DFT results

When Ti(N(CH3)2)2Cl2 adsorbed on Al-terminated Al3Ti(110) precovered with 5.0 C2H5 per nm² (slab cell with a surface area of 1.4 nm²) is calculated with RPBE//rev-vdW-DF2 (remark: the same calculation in rev-vdW-DF2 missed its lab check on clean surfaces; it binds differently on the clean surface), the change in adsorption energy from the clean surface (positive if weaker) is 0.43 eV.
When Nb((CH3)3CN)(N(CH3)2)3 + Si2H6 → Nb(SiH3NC(CH3)3)(N(CH3)2)3(SiH3) (addition, gas phase) is calculated with transition-state theory with Eckart tunneling on ωB97M-V//ωB97X-D3(BJ) (remark: not checked against measurements; may be far slower at low pressure), the log10 of the reaction probability per collision (100 °C, high-pressure limit) is -19.2, the log10 of the reaction probability per collision (200 °C, high-pressure limit) is -16.6, the log10 of the reaction probability per collision (300 °C, high-pressure limit) is -14.8 and the log10 of the reaction probability per collision (400 °C, high-pressure limit) is -13.6.
When diffusion of the interstitial Cu along the (0001) twin boundary in WC-type TaN is calculated with r2SCAN (remark: not checked against measurements), the segregation energy from the same defect in bulk TaN (negative if bound) is -0.03 eV.
When the band of the O-H stretch of hydrogen-bonded OH bonded to Si (the higher in wavenumber of 2 such; one mode per cell) at the reacting site before the step O-H* + Si(nPr)(OMe)3 → O-Si(OMe)3* + C3H8 on a-SiO2 (4.1 OH/nm²) (1.5 nm² per periodic cell) is calculated with PBEsol (remark: not checked against measurements; one small patch, and a learned potential made the glass), the infrared intensity (per cell, field normal to the surface) is 12 km/mol.
When Mn in an interstitial position (Mn(i)) in 3C-CSi in F-43m, #216 (charge state +1, free-carrier scattering neglected, defect concentration 1 × 10²⁰ cm⁻³, T = 300 K, RTA) is calculated with HSE06 (partly with r2SCAN force constants) + T-matrix and Boltzmann transport (remark: the same calculation in r2SCAN missed its lab check on dopants that give free carriers; the defect's scattering is probably a little low; may not be converged in the phonon mesh), the phonon frequency (below which 50% of the heat is carried) is 3.2 THz and the phonon mean free path (below which 50% of the heat is carried) is 880 nm.
When the reaction MoOCl4(g) + 2 HCOOH(g) → Mo(s) + 2 CO2(g) + 1/2 O2(g) + 4 HCl(g) is calculated with ωB97M-V with measured sublimation enthalpies (remark: this method missed its lab check), the reaction enthalpy at 298 K is 1.05 eV.
We ran r2SCAN on HSE06 geometries on Si on Hf's site next to interstitial O in HfO2 in Pca21 (charge +1, spin 1/2, about C1 symmetry, nucleus: Hf with 8 O at 2.03 to 2.87 Å, 2.87 Å from the atom with the most spin) (remark: the electron may be partly the host's own; the isotropic part lacks core polarization) and found that its isotropic ¹⁷⁷Hf hyperfine coupling a is -2.04 MHz and its axial ¹⁷⁷Hf hyperfine coupling b (A∥ = a + 2b) is 0.95 MHz.
When a substrate-free Hf0.5Zr0.5O2 film with a thickness of 6 cation layers, cut parallel to the (111) plane of the polar Pca21 crystal (polar axis c, Hf and Zr in alternate planes, with 1 × (OH⁻ added on the positive face and H⁺ added on the negative face), doped with 1 Ge for Hf per 45 Å² cell, dopants in the outermost cation layer at the polarization's positive face) is calculated with LDA on r2SCAN+rVV10 geometries (remark: not checked against measurements), the solution energy (taking up rutile GeO2 and giving off monoclinic HfO2) is 0.380 eV per Ge.
We ran r2SCAN on interstitial C at the asymmetric 35.4° grain boundary (1 -4 1)/(-11 -4 5) (Σ27) in fcc Ir (site ranked 18 of 148 from the most stable by a learned potential, 1.06 solute atoms per nm²) (remark: not checked against measurements) and found that its segregation energy from its most stable site in bulk Ir (negative if bound) is -1.78 eV.
When a surface Zn atom (bonded to 4 O; 1.3 Å below the adsorbate-free surface's top heavy atom; Zn-O 1.95 to 2.11 Å; one of 2 alike) beside the adsorbed product of the step O-H* + O-GaMe2* → (O)2GaMe* + CH4 (earlier: GaMe3 binds at O-H and loses Me as CH4) on ZnO(0001) (wurtzite, hydroxylated, 5.6 bridging OH/nm²) (surface concentration Γ = 0.92 nm⁻²) is calculated with r2SCAN on r2SCAN+rVV10 geometries (remark: the slab has an unscreened polarization field; the product may have lower forms), the Bader charge of Zn (ground state) is 1.28 e and the Bader charge of Zn (with the core hole, counting its charge) is 1.84 e.
When the reactant adduct in the vapor-phase ligand-exchange step NbI5 + SiH(CH3)3 → NbHI4 + SiI(CH3)3 (multiplicity = 1) is calculated with PBE0-D3(BJ)//ωB97X-D3(BJ) (remark: not checked against measurements), the enthalpy at 298 K relative to the separated reactants is -54.1 kJ/mol.
We ran r2SCAN+rVV10 on an O vacancy near the interface of SiO2 on the polar faces of 4H-SiC (model 4) (3.3 Å into the amorphous SiO2 from interface 1, the Si face, (0001), of 4H-SiC against SiO2, total charge 0, reaction: Si-Si + a free H atom → Si• + H-Si, or a bridge of H) (remark: one path at one site in one model; may include a change elsewhere in the stack; not checked against measurements) and found that its reaction energy (final less initial state) is -2.16 eV.
We ran DD-PBE0 on HSE06 geometries on interstitial Ru in wurtzite GaN in P63mc (charge +1, spin 1/2, about Cs symmetry, nucleus: Ga with 4 N at 1.83 to 2.08 Å and 1 Ru at 2.28 Å, 2.28 Å from the atom with the most spin) (remark: this charge is never the stable one; the isotropic part lacks core polarization) and found that its isotropic ⁶⁹Ga hyperfine coupling a is -39.7 MHz and its axial ⁶⁹Ga hyperfine coupling b (A∥ = a + 2b) is 0.97 MHz.
We ran ωB97X-D3(BJ) on the reactant adduct in the vapor-phase ligand-exchange step SiH2I2 + Al(CH3)2Cl → SiHClI2 + AlH(CH3)2 (multiplicity = 1) and found that its entropy at 298 K and 1 bar relative to the separated reactants is -164.5 J/(mol K), its I-Al distance (additional bond between the two reactants) is 2.85 Å, its I-Al Mayer bond order (additional bond between the two reactants) is 0.34 and its total Hirshfeld charge on the first reactant's atoms is 0.21 e.
We ran harmonic transition-state theory on rev-vdW-DF2 on SiH3CH3(ads) → CH3(ads) + SiH3(ads) on Si-terminated WSi2(112) (tetragonal phase) precovered with 14.5×10¹⁴ Si atoms/cm² (slab cell with a surface area of 1.24 nm²) (remark: this method missed its lab check on clean surfaces' barriers; the surface itself rearranges; an adsorbed state may be short-lived; the layer rearranges into a lower form than its reference; the search may have missed a lower arrangement of the layer) and found that its log10 of the backward rate constant in s⁻¹ (300 °C, per site at unit coverages) is -15.9.
When the band of the antisymmetric Hf-Cl stretch of Cl bonded to Hf (one mode per cell) at the reacting site after the step S-H* + HfCl4 → S-HfCl3* + HCl on zinc-blende ZnS(110), with one H2S for each top Zn, a third of them split into SH and H (1.2 nm² cell) is calculated with PBEsol (remark: not checked against measurements; the product may have lower forms), the infrared intensity (per cell, field normal to the surface) is 3.0 km/mol.